According to DFT (PBEsol), Mg3S2Se (I-4m2) has a ρ of 2.523 g/cm3, a ⟨d$_{NN}$⟩ of 2.472 Å, an a-axis lattice constant of 4.067 Å, a length of lattice vector c of 17.19 Å and an average Mg-site bond length (4 nearest neighbors) of 2.488 Å.

At the DFT (LDA) level, LiAuSb (No. 131) shows a ρ of 8.584 g/cm3 and a ⟨d$_{NN}$⟩ of 2.738 Å.

At the DFT (PBEsol) level, Mg5SnO6 (Cm) shows a ρ of 3.554 g/cm3, a ⟨d$_{NN}$⟩ of 1.993 Å, an a-axis lattice constant of 11.22 Å, a cell parameter along the b axis of 3.538 Å, a length of lattice vector c of 7.964 Å and a lattice angle β of the conventional cell of 96.59 degrees.

At the DFT (PBE) level, Gd2ScAlO6 (P4/mmm) shows a ρ of 6.787 g/cm3, a ⟨d$_{NN}$⟩ of 2.058 Å, an a-axis lattice constant of 3.916 Å, a length of lattice vector c of 7.698 Å and an average Gd-site bond length (12 nearest neighbors) of 2.754 Å.

At the DFT (PBEsol) level, Ga2AlBi3 (P-3m1, trigonal) shows a ρ of 8.835 g/cm3, a ⟨d$_{NN}$⟩ of 3.041 Å, an a-axis lattice constant of 5.313 Å, a length of lattice vector c of 6.100 Å and an average Al-site bond length (8 nearest neighbors) of 3.112 Å.

At the DFT (PBEsol) level, CaIrO3-type Ga$_{2}$O$_{3}$ (No. 63) shows a ρ of 6.731 g/cm3, a ⟨d$_{NN}$⟩ of 1.958 Å, an a-axis lattice constant of 2.789 Å, a cell parameter along the b axis of 9.275 Å, a length of lattice vector c of 7.150 Å and a d$_{min}$(Ga–any atom) of 1.946 Å. Experimentally, Ga2O3 (α, R-3c) has a density of 6.44 g/cm³ (X-ray density).

At the rev-vdW-DF2 level, ordered W$_{0.5}$Mo$_{0.5}$Se$_{2}$ (No. 187) shows a ρ of 8.021 g/cm3, a ⟨d$_{NN}$⟩ of 2.543 Å, an a-axis lattice constant of 3.302 Å, a length of lattice vector c of 13.06 Å and an average Se-site bond length (3 nearest neighbors) of 2.543 Å.

According to DFT (PBEsol), SbZn$_{3}$ (No. 221) has a ρ of 7.364 g/cm3, a ⟨d$_{NN}$⟩ of 2.937 Å, an a-axis lattice constant of 4.154 Å and an average Sb-site bond length (12 nearest neighbors) of 2.937 Å.

According to DFT (PBEsol), Sn6BiAs3 (R-3m) has a ρ of 6.034 g/cm3, a ⟨d$_{NN}$⟩ of 2.911 Å, an a-axis lattice constant of 9.821 Å, a length of lattice vector c of 11.33 Å and an average Bi-site bond length (6 nearest neighbors) of 3.135 Å.

At the DFT (PBEsol) level, Ba2LaNbO6 (Pmm2) shows a ρ of 5.672 g/cm3, a ⟨d$_{NN}$⟩ of 2.128 Å, an a-axis lattice constant of 4.068 Å, a cell parameter along the b axis of 7.949 Å, a length of lattice vector c of 5.455 Å and an average La-site bond length (5 nearest neighbors) of 2.313 Å.

According to DFT (PBE), CuPt-ordered GaAs$_{0.5}$Sb$_{0.5}$ (remark: doubtful) has a ρ of 5.191 g/cm3.

According to DFT (PBEsol), SnZnO2 (R3m) has a ρ of 6.225 g/cm3, a ⟨d$_{NN}$⟩ of 2.081 Å, an a-axis lattice constant of 3.265 Å, a length of lattice vector c of 37.47 Å and an average Sn-site bond length (4 nearest neighbors) of 2.300 Å.

At the DFT (PBEsol) level, ordered ZnS$_{0.5}$Se$_{0.5}$ (No. 166) shows a ρ of 5.883 g/cm3, a ⟨d$_{NN}$⟩ of 2.553 Å, an a-axis lattice constant of 3.628 Å, a length of lattice vector c of 17.96 Å and an average Zn-site bond length (6 nearest neighbors) of 2.575 Å.

According to DFT (PBEsol), ordered Sn$_{0.25}$Ge$_{0.75}$Se (No. 8) has a ρ of 5.901 g/cm3, a ⟨d$_{NN}$⟩ of 2.698 Å, an a-axis lattice constant of 11.38 Å, a cell parameter along the b axis of 7.990 Å, a length of lattice vector c of 4.039 Å and a lattice angle β of the conventional cell of 91.09 degrees.

According to DFT (PBE), CuSe (No. 194) (optimized from the NiAs prototype) has a ρ of 6.840 g/cm3, a ⟨d$_{NN}$⟩ of 2.603 Å, an a-axis lattice constant of 3.873 Å, a length of lattice vector c of 5.327 Å and a d$_{min}$(Cu–any atom) of 2.603 Å. When CuSe (klockmannite (α), P63/mmc) is measured, the density is 5.99 g/cm³.

According to DFT (PBE), Fe$_{2}$CoZn (No. 123) has a ρ of 8.172 g/cm3, a ⟨d$_{NN}$⟩ of 2.559 Å, an a-axis lattice constant of 3.619 Å, a length of lattice vector c of 3.661 Å and an average Zn-site bond length (12 nearest neighbors) of 2.569 Å.

At the rev-vdW-DF2 level, B$_{2}$NSb (No. 187) shows a ρ of 4.247 g/cm3, a ⟨d$_{NN}$⟩ of 1.940 Å, an a-axis lattice constant of 3.361 Å and an average Sb-site bond length (3 nearest neighbors) of 1.940 Å.

According to DFT (PBEsol), Sr$_{2}$ZrSnO$_{6}$ (No. 25) has a ρ of 5.809 g/cm3, a ⟨d$_{NN}$⟩ of 2.176 Å, an a-axis lattice constant of 4.100 Å, a cell parameter along the b axis of 8.149 Å, a length of lattice vector c of 4.117 Å and an average Sn-site bond length (5 nearest neighbors) of 2.036 Å.

According to DFT (PBEsol), Nb$_{6}$InPb (No. 200) (-1.5% (001) biaxial strain) has a ρ of 10.07 g/cm3, a ⟨d$_{NN}$⟩ of 2.657 Å, a shortest bond length from In to its first coordination sphere of 2.920 Å, a maximum first-shell bond length around indium of 2.962 Å and an out-of-plane strain normal to (001) of 1.713 %.

At the DFT (PBEsol) level, Y$_{3}$AlO$_{6}$ (No. 8) shows a ρ of 4.575 g/cm3, a ⟨d$_{NN}$⟩ of 2.018 Å, an a-axis lattice constant of 11.84 Å, a cell parameter along the b axis of 3.370 Å, a length of lattice vector c of 7.344 Å and a lattice angle β of the conventional cell of 105.2 degrees.

According to DFT (PBE), EuMnSb$_{2}$ (No. 139) (remark: not the ground state) has a ρ of 7.281 g/cm3, a ⟨d$_{NN}$⟩ of 2.966 Å, an a-axis lattice constant of 4.404 Å, a length of lattice vector c of 21.18 Å and an average Eu-site bond length (12 nearest neighbors) of 3.412 Å.

According to DFT (PBEsol), ZrTi$_{2}$N$_{2}$O (No. 107) has a ρ of 6.197 g/cm3, a ⟨d$_{NN}$⟩ of 2.103 Å, an a-axis lattice constant of 3.092 Å, a length of lattice vector c of 12.95 Å and an average Zr-site bond length (6 nearest neighbors) of 2.199 Å.

According to DFT (PBE), NbTa$_{2}$O$_{6}$ (No. 164) has a ρ of 9.788 g/cm3, a ⟨d$_{NN}$⟩ of 2.101 Å, an a-axis lattice constant of 3.626 Å, a length of lattice vector c of 8.205 Å and an average Ta-site bond length (8 nearest neighbors) of 2.159 Å.

At the DFT (PBEsol) level, ZrGeO$_{4}$ (No. 12) shows a ρ of 4.870 g/cm3, a ⟨d$_{NN}$⟩ of 1.843 Å, an a-axis lattice constant of 12.10 Å, a cell parameter along the b axis of 3.863 Å, a length of lattice vector c of 7.154 Å and a lattice angle β of the conventional cell of 111.7 degrees.